## BiSb₃Te₃ in R3̄m, no. 166
r2SCAN+rVV10 results
lowest antisite pair formation energy: -0.01 eV

## antiperovskite Sc3InN in Pm-3m, elements: metals
r2SCAN results
lowest antisite pair formation energy: 5.57 eV

## Sc₄NiAl in F4̄3m, no. 216
r2SCAN results
lowest antisite pair formation energy: 0.92 eV

## CuGaSiSe₄ in I4̄, no. 82
r2SCAN+rVV10 results
lowest antisite pair formation energy: 0.44 eV

## Fe₃Ni₄Ga in I4/mmm, no. 139
r2SCAN results
lowest antisite pair formation energy: 0.04 eV

## BaMg6Hg2 in P4/mmm
r2SCAN results
lowest antisite pair formation energy: 0.33 eV

## angelellite (Fe₄O₃(AsO₄)₂)
r2SCAN+U results
lowest antisite pair formation energy: 2.14 eV

## BaAu₂Ga₂ in Pnma, no. 62
r2SCAN results
lowest antisite pair formation energy: 0.25 eV

## Ag₂HgSnTe₃S in Cm, no. 8
r2SCAN+rVV10 results
lowest antisite pair formation energy: 0.11 eV

## α-BaCu₂Se₂
r2SCAN results
remark: another defect is cheaper
lowest antisite pair formation energy: 3.46 eV

## Sc₂In in P6₃/mmc, no. 194, elements: metals
r2SCAN results
lowest antisite pair formation energy: 1.96 eV

## MgNbN₂ in P6₃/mmc, no. 194
r2SCAN results
lowest antisite pair formation energy: 0.58 eV